Calculations on the reaction AlI* + 2 F* → AlF2I(g) at the added Al atom (originally bonded to 5 F) on α-AlF3(01-12) with one added AlF3 unit (1.92 nm² cell) with rev-vdW-DF2//r²SCAN+rVV10 (remark: not checked against measurements) yield a desorption energy of the etch product of 2.70 eV. Calculations on the reaction AlI2* + F* → Al vacancy + AlFI2(g) at a top Al atom (originally bonded to 2 O and 2 F) on a-Al2O3 with 7.2 F/nm² (1.11 nm² slab cell) with RPBE//r²SCAN+rVV10 (remark: not checked against measurements; a state may be metastable; one patch of a glass that a learned potential made; the surface is metastable, as it has a lower form) yield a desorption energy of the etch product of 1.38 eV. With RPBE//r²SCAN+rVV10, we obtain for the reaction Hf(HCOO)3* + F* → Hf vacancy + HfF(HCOO)3(g) at a top Hf atom (originally bonded to 6 F) on HfF4 in amorphous form (1.39 nm² slab cell) (remark: not checked against measurements; one site of one small amorphous model) a desorption energy of the etch product of 0.74 eV. Calculations on the reaction HfBr2* + 2 F* → Hf vacancy + HfF2Br2(g) at a top Hf atom (originally bonded to 5 F and 1 O) on a-HfO2 with 6.7 F/nm² (1.19 nm² slab cell) with rev-vdW-DF2//r²SCAN+rVV10 (remark: not checked against measurements; a state may be metastable; one patch of a glass that a learned potential made; the surface is metastable, as it has a lower form) yield a desorption energy of the etch product of 3.32 eV. Calculations on the reaction Ga(CH3COO)3* → Ga vacancy + Ga(CH3COO)3(g) at a top Ga atom (originally bonded to 3 F and 2 O) on β-Ga2O3(010) slab with a fluorinated surface holding 11.6 F per nm² (1.37 nm² slab cell) with RPBE//r²SCAN+rVV10 (remark: not checked against measurements; a state may be metastable; the surface is metastable, as it has a lower form) yield a desorption energy of the etch product of 1.55 eV. With RPBE//r²SCAN+rVV10, we obtain for the reaction Zr(acac)4* → Zr vacancy + Zr(acac)4(g) at a top Zr atom (originally bonded to 6 F) on (-111) crystal plane of beta-phase ZrF4, as a surface (1.80 nm² slab cell) (remark: not checked against measurements; a state may be metastable) a desorption energy of the etch product of -1.88 eV. Calculations on the reaction Hf(acac)4* → Hf(acac)4(g) at the added Hf atom (originally bonded to 6 F) on HfF4(100) surface with one added formula unit of HfF4 (1.52 nm² slab cell) with HSE06-D3(BJ)//r²SCAN+rVV10 (remark: not checked against measurements; a state may be metastable; crowded by its periodic images) yield a desorption energy of the etch product of 2.97 eV.